{"formula": "Cu2Co5Ni", "sg": "P4/mmm", "xc": "EAM (force field)", "average volume per atom [Å³ per atom]": 11.3}
{"formula": "BSbO4", "sg": "P6422", "xc": "revTPSS", "total energy with respect to the P3121 structure [meV atom⁻¹]": 137.8}
{"formula": "B2 CoAl", "sg": "Pm-3m", "case": "on the lattice of CoGa", "xc": "DFT (r2SCAN)", "DOS near E_F (about ±0.2 eV) [states/eV per atom]": 0.384, "mean Fermi velocity ⟨v_F⟩ [10⁵ m/s]": 3.455, "spin polarization P close to the Fermi level [%]": 59.35, "maximum site-projected spin moment [μB]": 0.171}
{"formula": "ordered W0.5Mo0.5", "sg": "Cmmm", "xc": "DFT (r2SCAN)", "average volume per atom [Å³ per atom]": 15.8}